Calculated properties

When indium gallium phosphide (In$_2$Ga$_5$P$_7$) (#160) (-1.5% biaxial strain in the (0001) plane) is calculated with GGA-PBE, the atomic volume is 21.9 Å^3/atom.
We ran PET-OMat-S (machine-learned potential) on intermetallic RuIrCo (#44) (-2.4% uniaxial strain along [001], other dimensions held) and found that its ΔE vs. the undeformed cell is 12.94 meV atom⁻¹ and its stress along the uniaxial loading direction (positive for tension) is -14.04 GPa.
When MgGaAlSe4 (I-4) (at 2 GPa) is calculated with DFT-LDA, the harmonic mean of the directional hole effective masses is 0.376 m_0.
We ran rev-vdW-DF2 on lead silicide (Pb$_3$Si$_5$) (#156) (+3% shear strain between [11-20] and [1-100]) and found that its DOS near E$_F$ (about ±0.2 eV) is 0.265 states/eV per atom, its ΔE vs. the undeformed cell is 2.139 meV atom⁻¹ and its τ$_{shear}$ is 0.711 GPa.